NH3 adsorbed on Ir(211) (lateral cell area: 1.09 nm²) was studied in rev-vdW-DF2, where its work function for an areal density of 0.9 adsorbates per nm² equals 4.57 eV, its Δq_Bader per adsorbate (mean, negative for electron gain) at 0.9 nm⁻² equals 0.22 e, its work function for an areal density of 3.7 adsorbates per nm² equals 2.72 eV, its Δq_Bader per adsorbate (mean, negative for electron gain) at 3.7 nm⁻² equals 0.14 e, its work function for an areal density of 5.5 adsorbates per nm² equals 2.09 eV and its Δq_Bader per adsorbate (mean, negative for electron gain) at 5.5 nm⁻² equals 0.08 e. Rh(100) + 0.9 O/nm² (adsorbed on the bare surface) (A = 1.15 nm² per surface cell) was studied in RPBE//r²SCAN+rVV10 (remark: r2SCAN+rVV10 missed its lab check on level shifts), where its WF equals 4.99 eV and its work-function difference, modified minus unmodified surface equals 0.06 eV. Within PBEsol, a freestanding 4.98 nm thick membrane with (111) surface orientation, made of cubic Pt [Fm-3m] (thickness of 22 atomic planes) (remark: this method missed its lab check on elements' work functions) is found to have a work function Φ of 5.83 eV. Within RPBE on rescaled r²SCAN geometries, an unsupported nanowire of diameter 0.48 nm with its axis along [001], made of tetragonal CuAl2 [I4/mcm] (6 atoms per unit cell, composition Al4Cu2) (remark: this method missed its lab check on elements' work functions; counted from a Fermi level inside its gap) is found to have a work function Φ of 4.03 eV. Within r²SCAN+rVV10, pseudomorphic Ru on bare cubic TaN(100) (2 monolayers) (remark: includes a change of the substrate itself; a form with a torn or sheared substrate is lower; a soft, vacancy-free slab, unlike the real crystal; the slab's layers can slide, which moves energies by 0.2 eV) is found to have a WF of 4.44 eV, a shortest bond from the contact layer to a substrate N atom of 2.08 Å, a first-layer Bader charge per atom of -0.24 e, a magnitude of the topmost atomic layer's Hirshfeld magnetic moment per atom (spin only) of 2.21 μB and an εd − EF (top layer) of -1.26 eV. Within r²SCAN+rVV10, an epitaxial Cu film lattice-matched in plane to bare W-terminated WC(0001) (overlayer coverage Θ = 1 monolayer) is found to have a WF of 4.64 eV, a shortest bond from the contact layer to a substrate W atom of 2.63 Å, a first-layer Bader charge per atom of -0.22 e, a magnitude of the topmost atomic layer's Hirshfeld magnetic moment per atom (spin only) of 0.00 μB and an εd − EF (top layer) of -2.63 eV. A free-standing 0.64 nm thick (0001) film of Ru [P63/mmc] (3 atomic layers, with 7.9 N atoms/nm² adsorbed in an ordered layer on the top face) was studied in r2SCAN (remark: this method missed its lab check on elements' work functions), where its (Φ_top + Φ_bottom)/2 equals 5.47 eV. Ni(100) + 12.5 N/nm² (adsorbed on the bare surface) (A = 0.96 nm² per surface cell) was studied in RPBE//r²SCAN+rVV10 (remark: a lower structure may exist; a rebuilt layer, which a real surface needn't reach; its electronic state is in doubt; r2SCAN+rVV10 missed its lab check on level shifts; the slab may be too thin), where its WF equals 4.58 eV and its work-function difference, modified minus unmodified surface equals -0.20 eV. a pseudomorphic Os overlayer on Ag(100) (2 atomic layers) was studied in r²SCAN+rVV10, where its WF equals 5.31 eV, its shortest bond from the contact layer to a substrate Ag atom equals 2.93 Å, its first-layer Bader charge per atom equals 0.03 e, its magnitude of the topmost atomic layer's Hirshfeld magnetic moment per atom (spin only) equals 0.21 μB and its εd − EF (top layer) equals -1.74 eV. An unsupported nanowire of diameter 0.75 nm with its axis along [110], made of cubic TiN [Fm-3m] (14 atoms per unit cell, composition Ti7N7) was studied in PBEsol on rescaled r²SCAN geometries (remark: this method missed its lab check on elements' work functions), where its work function Φ equals 3.81 eV. Within rev-vdW-DF2, Si-terminated MnP-type RhSi(011) with an adlayer of SiH3 (axes b < a < c) (lateral cell area: 1.58 nm²) is found to have a work function for an areal density of 2.5 adsorbates per nm² of 4.60 eV, a Δq_Bader per adsorbate (mean, negative for electron gain) at 2.5 nm⁻² of 0.22 e, a work function for an areal density of 3.8 adsorbates per nm² of 4.53 eV, a Δq_Bader per adsorbate (mean, negative for electron gain) at 3.8 nm⁻² of 0.19 e, a work function for an areal density of 5.1 adsorbates per nm² of 4.41 eV and a Δq_Bader per adsorbate (mean, negative for electron gain) at 5.1 nm⁻² of 0.13 e. A freestanding 0.4 nm thick membrane with (100) surface orientation, made of cubic Al [Fm-3m] (thickness of 2 atomic planes) was studied in r2SCAN (remark: this method missed its lab check on elements' work functions), where its work function Φ equals 4.53 eV.